formula, symmetry, system, functional, V/N [Å³/atom]
hexagonal ZrTiSi, "P-62m, no. 189", -, DFT-r2SCAN, 17.6
tetragonal SnSi3, "P-4m2, no. 115", -, DFT-r2SCAN, 23.4
tetragonal TaAu, "P4/mmm, no. 123", -, WC, 17.0
tetragonal TiSnO4, "I-4m2, no. 119", -, PBE0, 12.5
As2SSe2, Immm, -, MACE-MPA-0 (machine-learned potential), 23.1
rhombohedral Ga2Al3P5, "R3m, no. 160", at a pressure of 1 GPa, DFT (LDA), 19.7
monoclinic FrK2I2Br, "Cm, no. 8", -, PET-MAD-S 1.6 (machine-learned potential), 47.1
cubic Y2NiZn, "Fm-3m, no. 225", -, DFT-PBEsol, 20.1